GeSiN2O [Cm] was studied in PBE, where its shortest O–neighbor distance in the first coordination shell equals 1.646 Å and its maximum distance from O to its first-shell neighbors equals 1.776 Å.

2H-CuInO2 [P63/mmc] (-1.2% biaxial strain in the (0001) plane) was studied in PBEsol (remark: doubtful), where its shortest O–neighbor distance in the first coordination shell equals 1.839 Å and its maximum distance from O to its first-shell neighbors equals 1.839 Å.

the tin tungsten oxide SnWO5 [Amm2] (+2% biaxial strain in the (010) plane, other dimensions held) was studied in PBEsol (remark: doubtful), where its shortest O–neighbor distance in the first coordination shell equals 1.780 Å and its maximum distance from O to its first-shell neighbors equals 2.099 Å.

Within PBEsol, the yttrium scandium aluminum oxide YScAl2O6 [P21/c] is found to have a shortest O–neighbor distance in the first coordination shell of 1.756 Å and a maximum distance from O to its first-shell neighbors of 1.870 Å.

Within PBEsol, GeSi2O6 [C2] is found to have a shortest O–neighbor distance in the first coordination shell of 1.623 Å and a maximum distance from O to its first-shell neighbors of 1.745 Å.

Within PBEsol, monoclinic aluminum niobate [C2/m] is found to have a shortest O–neighbor distance in the first coordination shell of 1.795 Å and a maximum distance from O to its first-shell neighbors of 2.182 Å.

ice VIII (water) (-0.5% biaxial strain in the (001) plane) was studied in PBE+D3(BJ) (remark: doubtful), where its shortest O–neighbor distance in the first coordination shell equals 0.991 Å and its maximum distance from O to its first-shell neighbors equals 0.991 Å.

titanium dioxide(B) [C2/m] was studied in PBE, where its shortest O–neighbor distance in the first coordination shell equals 1.773 Å and its maximum distance from O to its first-shell neighbors equals 2.162 Å.

the titanium iridium oxide TiIr3O8 [C2/m] was studied in PBEsol, where its shortest O–neighbor distance in the first coordination shell equals 1.955 Å and its maximum distance from O to its first-shell neighbors equals 2.016 Å.

SnHfSiO6 [P2] was studied in LDA, where its shortest O–neighbor distance in the first coordination shell equals 1.618 Å and its maximum distance from O to its first-shell neighbors equals 1.918 Å.

ordered Hf0.5Zr0.25Ti0.25O2 [Pm] was studied in PBEsol, where its shortest O–neighbor distance in the first coordination shell equals 1.944 Å and its maximum distance from O to its first-shell neighbors equals 2.438 Å.

Within PBEsol, monoclinic zirconia [P21/c] is found to have a shortest O–neighbor distance in the first coordination shell of 2.050 Å and a maximum distance from O to its first-shell neighbors of 2.252 Å.

tetragonal cesium superoxide [I4/mmm] (-1% biaxial strain in the (001) plane) was studied in r2SCAN (remark: doubtful), where its shortest O–neighbor distance in the first coordination shell equals 1.328 Å and its maximum distance from O to its first-shell neighbors equals 1.328 Å.

the vanadium chromium oxide V3CrO8 [C2/m] was studied in PBE, where its shortest O–neighbor distance in the first coordination shell equals 1.888 Å and its maximum distance from O to its first-shell neighbors equals 1.963 Å.

CaV2O6 [C2/m] was studied in PBEsol, where its shortest O–neighbor distance in the first coordination shell equals 1.623 Å and its maximum distance from O to its first-shell neighbors equals 1.991 Å.

ordered Si0.5Ge0.5O2 [P21/c] was studied in r2SCAN, where its shortest O–neighbor distance in the first coordination shell equals 1.755 Å and its maximum distance from O to its first-shell neighbors equals 1.888 Å.

Within PBEsol, SiCO4 [C2] is found to have a shortest O–neighbor distance in the first coordination shell of 1.207 Å and a maximum distance from O to its first-shell neighbors of 1.613 Å.

the gold chromium gallium oxide AuCr2GaO4 [C2/m] was studied in PBEsol (remark: not the ground state), where its shortest O–neighbor distance in the first coordination shell equals 1.950 Å and its maximum distance from O to its first-shell neighbors equals 2.127 Å.

Si3CO8 [C2] was studied in PBEsol, where its shortest O–neighbor distance in the first coordination shell equals 1.384 Å and its maximum distance from O to its first-shell neighbors equals 1.622 Å.

Within r2SCAN, ordered Sn0.5Si0.5O2 [P21/c] is found to have a shortest O–neighbor distance in the first coordination shell of 1.737 Å and a maximum distance from O to its first-shell neighbors of 2.084 Å.

Within PBE, Y2TaAsO8 [Cm] is found to have a shortest O–neighbor distance in the first coordination shell of 1.746 Å and a maximum distance from O to its first-shell neighbors of 2.345 Å.

tetragonal barium titanate (+2% uniaxial strain along [100]) was studied in r2SCAN (remark: doubtful), where its shortest O–neighbor distance in the first coordination shell equals 1.825 Å.

Cd4SbB3O10 [Cm] was studied in PBE, where its shortest O–neighbor distance in the first coordination shell equals 1.380 Å and its maximum distance from O to its first-shell neighbors equals 1.996 Å.

Within PBEsol, In2AlGaO6 [Cm] is found to have a shortest O–neighbor distance in the first coordination shell of 1.766 Å and a maximum distance from O to its first-shell neighbors of 1.870 Å.